formula & theory & remark & step-edge diffusion hop rate per path along the lower side of the step at 25 °C [s⁻¹] & step-edge diffusion hop rate per path along the lower side of the step at 100 °C [s⁻¹] & step-edge diffusion hop rate per path along the lower side of the step at 250 °C [s⁻¹] & step-edge diffusion hop rate per path along the lower side of the step at 400 °C [s⁻¹] \\
\hline
Mg monomer at an A step (square microfacet) on Rh(111) & transition-state theory on RPBE with PBEsol's prefactor & the same calculation in r2SCAN+rVV10 missed its lab check on barriers & 5.4e+07 & 5.3e+08 & 7.2e+09 & 3e+10 \\
a single Nb adatom at an A step (with a square microfacet) of Ag(111) & transition-state theory on PBEsol with r²SCAN+rVV10's prefactor & the same calculation in r2SCAN+rVV10 missed its lab check on barriers; the adatom is metastable, as it's lower once it enters or rearranges the surface & 430000 & 9.9e+06 & 3.5e+08 & 2.6e+09 \\
Ta monomer at a close-packed step on Ir(100) & transition-state theory on RPBE with r²SCAN+rVV10's prefactor & the same calculation in r2SCAN+rVV10 missed its lab check on barriers & 0.00012 & 0.24 & 1400 & 170000 \\
single Ta atom adsorbed at the B step edge (triangular microfacet) of Re(0001) & transition-state theory on RPBE with r²SCAN+rVV10's prefactor & the same calculation in r2SCAN+rVV10 missed its lab check on barriers & 3.7e+06 & 5.2e+07 & 1.1e+09 & 5.6e+09 \\
Ti monomer at a close-packed step on Nb(110) & transition-state theory on PBEsol & the same calculation in r2SCAN+rVV10 missed its lab check on barriers; functionals disagree on its spin & 1.4e+07 & 1.6e+08 & 2.7e+09 & 1.3e+10 \\
single Ti atom adsorbed at the B step edge (triangular microfacet) of Cu(111) & transition-state theory on PBEsol with r²SCAN+rVV10's prefactor & the same calculation in r2SCAN+rVV10 missed its lab check on barriers & 5.7e+08 & 3.2e+09 & 2.2e+10 & 6.6e+10 \\
Ru monomer at an A step (square microfacet) on Zn(0001) & transition-state theory on r²SCAN+rVV10 & this method missed its lab check on barriers; the adatom is metastable, as it's lower once it enters or rearranges the surface; the adatom is partly embedded, or the surface buckles under it; probably depends on the cell's size; the prefactor is assumed, and may be tenfold off & 1700 & 180000 & 3.8e+07 & 8.1e+08 \\
single Co atom adsorbed at the B step edge (triangular microfacet) of Ru(0001) & transition-state theory on PBEsol & the same calculation in r2SCAN+rVV10 missed its lab check on barriers & 1500 & 100000 & 1.3e+07 & 1.8e+08 \\
a single Ni adatom at an A step (with a square microfacet) of Hf(0001) & transition-state theory on RPBE with PBEsol's prefactor & the same calculation in r2SCAN+rVV10 missed its lab check on barriers; the program warned about an electronic state; the slab's magnetism may be an artefact & 510 & 49000 & 9e+06 & 1.6e+08 \\
Al monomer at a close-packed step on V(110) & transition-state theory on PBEsol & the same calculation in r2SCAN+rVV10 missed its lab check on barriers & 2.5e+08 & 1.7e+09 & 1.6e+10 & 5.4e+10 \\